DFT (r2SCAN) predicts that monoclinic Mg6AgIn2 in #12 has an energy width ΔE of the hyperbolic window of 0.00 eV and a mean imaginary part of the interband dielectric function from 800 to 2500 nm of 57.
DFT (r2SCAN) gives La3Cu4Ge4 in Immm an avg. Bader vol. (La) of 22.3 Å^3, an avg. Bader vol. (Cu) of 16.5 Å^3 and an avg. Bader vol. (Ge) of 22.4 Å^3.
DFT (r2SCAN) gives rhombohedral LaMg2Ni9 in #166 an interband ε2 at 0.5 eV of 101, an interband ε2 at 0.75 eV of 70, an interband ε2 at 1 eV of 49, an interband ε2 at 1.25 eV of 41, an interband ε2 at 1.5 eV of 30 and an interband ε2 at 2 eV of 22.
DFT (r2SCAN) gives orthorhombic Sr2RhPt in #38 a ħω_p (intraband, unscreened) of 3.15 eV, a minimum Drude plasma frequency over polarization directions of 2.22 eV, a lowest plasmon energy of 6.60 eV, a solar absorptance of an opaque sample of 57 %, a visible light transmittance of a 10 nm film of 35 % and an energy width ΔE of the hyperbolic window of 0.00 eV.
hybrid DFT (HSE06) predicts that Hf2Sb2S7 in Imm2 has a calculated Eg^dir of 1.77 eV, a calculated Eg^SOC of 1.74 eV and a calculated minimum direct band gap with spin-orbit coupling of 1.77 eV.
r2SCAN+U shifted to the HSE06 gap predicts that triclinic MgCoO3 in #2 has a direct absorption onset at α = 1 μm⁻¹ of 2.82 eV, a calculated excess of the optical onset over the energy gap of 0.01 eV, a direct absorption onset at α = 10 μm⁻¹ of 3.17 eV, an absorption coefficient at 589 nm from direct transitions of 0.00 per μm and a photovoltaic efficiency limit of a 0.5 μm film from direct optical transitions of 6.5 %.
DFT (r2SCAN) predicts that rhombohedral Sr5Al9 in #166 has a (ρλ)_max (worst transport axis) of 93.0 ×10⁻¹⁶ Ω m².
DFT (r2SCAN) gives orthorhombic Y3Pt4Ga4 in #71 an avg. Bader vol. (Y) of 14.8 Å^3, an avg. Bader vol. (Pt) of 26.1 Å^3 and an avg. Bader vol. (Ga) of 14.8 Å^3.
r2SCAN+rVV10 predicts that triclinic C18H10Cl2O2S2 in #2 has a distance between the nearest carbon and hydrogen atoms of 1.08 angstrom, a distance between the nearest carbon and oxygen atoms of 1.23 angstrom, a shortest C–C bond length of 1.36 angstrom, a distance between the nearest carbon and sulfur atoms of 1.73 angstrom and a distance between the nearest carbon and chlorine atoms of 1.74 angstrom.
r2SCAN+U gives tetragonal SrAmTiO4 in #107 a valence-band separation Ev1 − Ev2 within the VBM spin channel of 0.00 eV.
DFT (r2SCAN) gives KTlGeF6 in P312 a VB1–VB2 splitting of 1.00 eV.
DFT (r2SCAN) predicts that tetragonal SrRh4Sn2 in #136 has a Drude plasma energy ħΩ_p of 3.24 eV, an rms Fermi velocity ⟨v_F²⟩^(1/2) of 4.27 ×10⁵ m/s, a ρ·λ of 21.2 ×10⁻¹⁶ Ω m², an ωp,min of 2.92 eV, a maximum plasma frequency of 3.81 eV and a ρλ along the most favorable axis of 16.0 ×10⁻¹⁶ Ω m².